{"formula": "Al₂InN₃", "sg": "#156", "case": "at 4.5 gigapascals", "xc": "r²SCAN", "lattice constant a [Å]": 3.199, "lattice constant c [Å]": 7.970, "density [g/cm³]": 4.955, "mean distance to the nearest neighbour [Å]": 1.904, "shortest distance from Al to its first shell of neighbours [Å]": 1.839, "longest distance from Al to its first shell of neighbours [Å]": 1.941}
{"formula": "HgMgTe₂", "sg": "#115", "case": "+0.5% equibiaxial strain in (001)", "xc": "r²SCAN", "energy relative to the unstrained cell [meV/atom]": 0.210, "mean in-plane stress, positive in tension [GPa]": 0.191}